DFT results

Formula & Space group & Case & Functional & Remark & Energy of formation [eV] \\
\hline
GaAl$_2$As$_3$ & P3m1 & v$_\text{Ga}$ (q = 0) center (site 1 of 2), vs. pure elements, 36 atoms/cell & DFT-LDA & doubtful: it includes the strain energy of another functional's geometry & 3.79 \\
tetragonal WSi2 & I4/mmm & neutral W vacancy, 27-atom cell, W-rich & PET-OMAD-S (machine-learned potential) & - & 3.42 \\
Si$_5$C$_2$Ge$_3$ & R3m & v$_\text{C}$ (q = 0) center (site 2 of 2), vs. pure elements, 30 atoms/cell & rev-vdW-DF2 & doubtful: it includes the strain energy of another functional's geometry & -1.34 \\
trigonal tellurium & P3$_1$21 & Te$_\text{i}$ (q = 0) center, vs. pure elements, 27 atoms/cell & PET-OMAD-S (machine-learned potential) & doubtful: it includes the strain energy of another functional's geometry & 2.09 \\
WCrSi4 & C2/m & neutral O interstitial, 36-atom cell, from the pure elements & DFT (PBEsol) & - & 1.33 \\
InSbSe$_3$ & - & Sb$_\text{In}$ (q = 0) center in a sheet, vs. pure elements, 20 atoms/cell & DFT-LDA & doubtful: it includes the strain energy of another functional's geometry & 0.55 \\
Mo$_3$Re & P4/mmm & v$_\text{Mo}$ (q = 0) center (next to 4 Mo and 4 Re), Re-rich case, periodic cell with 32 atoms & DFT (PBEsol) & - & 2.46 \\
SnSi3 & P-3m1 & neutral Si-on-Sn antisite, 32-atom cell, Sn-rich & DFT (PBE) & doubtful: it includes the strain energy of another functional's geometry & -0.83 \\
Ge$_4$SSe$_2$Te & R3m & v$_\text{Ge}$ (q = 0) center (site 4 of 4), vs. pure elements, 32 atoms/cell & DFT (PBE) & - & 0.56 \\
orthorhombic antimony selenide & - & v$_\text{Se}$ (q = 0) center (2-fold site), Sb-rich case, periodic cell with 40 atoms & r2SCAN+rVV10 & doubtful: it includes the strain energy of another functional's geometry & 1.33 \\
PdNi2 & P-3m1 & neutral Ni-on-Pd antisite, 27-atom cell, Pd-rich & SevenNet-0 (machine-learned potential) & - & -0.17 \\
NbWSe$_2$Te$_2$ & P3m1 & v$_\text{W}$ (q = 0) center, vs. pure elements, 24 atoms/cell & SevenNet-l3i5 (machine-learned potential) & doubtful: it includes the strain energy of another functional's geometry & 2.35 \\
3R-gallium selenide & - & H$_\text{i}$ (q = 0) center, Ga-rich case, periodic cell with 28 atoms & MACE-MPA-0+D3(BJ) (machine-learned potential) & - & 0.66 \\
θ-tantalum nitride & P-6m2 & v$_\text{N}$ (q = 0) center, N-rich case, periodic cell with 36 atoms & DFT (PBEsol) & - & 5.21 \\
RuCuAl4 & I422 & neutral Cu vacancy, 24-atom cell, from the pure elements & DFT (PBE) & doubtful: it includes the strain energy of another functional's geometry & 0.97 \\
SiGe$_5$N$_8$ & Pm & v$_\text{N}$ (q = 0) center (site 6 of 8), vs. pure elements, 28 atoms/cell & DFT (PBE) & doubtful: it includes the strain energy of another functional's geometry & 2.55 \\
AlGaP$_2$ & P4/mmm & P$_\text{i}$ (q = 0) center, vs. pure elements, 32 atoms/cell & DFT (PBE) & doubtful: it includes the strain energy of another functional's geometry & 1.67 \\
Mo4S4SeTe3 & Pm & neutral Te vacancy (site 3 of 3), 24-atom cell, from the pure elements & r2SCAN+D3(BJ) & - & 2.39 \\
Ti & Fm-3m & neutral H interstitial, 27-atom cell, from the pure elements & DFT (PBEsol) & - & -0.82 \\
Ga2Al3Sb5 & Cm & neutral Ga-on-Al antisite (site 1 of 3), 30-atom cell, from the pure elements & DFT-LDA & - & 0.05 \\
hafnium ditelluride & P-3m1 & v$_\text{Hf}$ (q = 0) center, Hf-rich case, periodic cell with 27 atoms & MACE-MPA-0 (machine-learned potential) & doubtful: it includes the strain energy of another functional's geometry & 3.77 \\
Ge2Sc2Te5 & P-3m1 & neutral H interstitial, 36-atom cell, from the pure elements & r2SCAN meta-GGA & doubtful: it includes the strain energy of another functional's geometry & 2.20 \\
copper nitride & Pm-3m & v$_\text{N}$ (q = 0) center, N-rich case, periodic cell with 32 atoms & DFT-LDA & - & 2.09 \\
Si4GeSn3 & R3m & neutral Sn-on-Si antisite (site 4 of 4), 32-atom cell, from the pure elements & PET-OMat-S (machine-learned potential) & - & 0.20 \\